Simulation summary

When the (01-12) surface of CaIn2HfO6 (R3) (ending in O over O and 2 In, from the bulk band edges) is calculated with HSE06 hybrid DFT, the ionization potential is 7.2 eV.
When the (110) surface of C14H16CuN6S2 (No. 36) (terminated by H over H (out of H2S), C, 2 H, N, HS (out of H2S) and 2 C) is calculated with r2SCAN+rVV10, the tensile surface stress averaged over directions is -0.1 N/m.
We ran r2SCAN+rVV10 on the (001) surface of Ag2BeSiTe4 (I-4) (ending in half a plane of AgBe over 2 Te) and found that its mean surface energy is 0.57 J/m², its filled surface states above valence top is 0.20 eV and its mean tensile surface stress averaged over directions is 0.1 N/m.
We ran r2SCAN meta-GGA on the (01-1) surface of β-bismuth tantalate (terminated by O over O and TaO, from the bulk band edges) and found that its electron affinity is 4.7 eV.